DFT results

Mg4SeTe3 [P-6m2] / PET-OMat-S (machine-learned potential) / ΔEf: -0.90 eV atom⁻¹